DFT results

Calculations on an O atom (bonded to 1 Ga and 3 Zn at 1.86 to 2.12 Å) in amorphous Ga-Zn oxide (Ga:Zn = 1:2) (defect-free, quenched sample 3) with LAK on r²SCAN geometries (remark: such values missed their lab check; a learned potential made the glass) yield a ¹⁷O quadrupolar coupling constant C_Q of 2.73 MHz. With r²SCAN+rVV10, we obtain for the band of the bend of OH bonded to two Hf and Mo (the lower in wavenumber of 2 such; 2 modes per cell) at the reacting site after the step N-H* + MoO2Cl2 → N-MoO2Cl* + HCl on aminated monoclinic HfO₂(001) with 3.8 bridging NH₂ and 3.8 bridging OH per nm² (1.1 nm² supercell) (remark: the product may have lower forms; less sure, as it couples to atoms that were held) a relative contribution of the named vibration to the band of 45 %. Calculations on the ligand transfer F* + SiHCl(CH3)2 → Cl* + SiHF(CH3)2, which hands Cl to a top Sn atom (originally bonded to 5 O and 1 F) on fluorinated rutile SnO2(110), with 9.3 F per nm² (1.29 nm² cell) with transition-state theory on HSE06-D3(BJ)//r²SCAN+rVV10 (remark: r2SCAN+rVV10 missed its lab check on barriers; a lower path may exist; sensitive to the slab's thickness) yield a common logarithm of the reaction frequency per free site in s⁻¹ at 150 °C, gas supplied at 1 Torr of -8.2, a common logarithm of the reaction frequency per free site in s⁻¹ at 250 °C, gas supplied at 1 Torr of -6.6, a common logarithm of the reaction frequency per free site in s⁻¹ at 350 °C, gas supplied at 1 Torr of -5.4, a log10 of the surface reaction rate constant in s⁻¹ at 150 °C, from the adsorbed state of -2.3, a log10 of the surface reaction rate constant in s⁻¹ at 250 °C, from the adsorbed state of 0.4 and a log10 of the surface reaction rate constant in s⁻¹ at 350 °C, from the adsorbed state of 2.2. Calculations on gaseous P(NH2)(OtBu)2 (name: aminobis(tert-butoxy)phosphine) with r²SCAN-D4//ωB97X-D3(BJ) (remark: not checked against measurements) yield a vertical ionisation energy (VIE) of 7.90 eV and an adiabatic IP of 6.97 eV.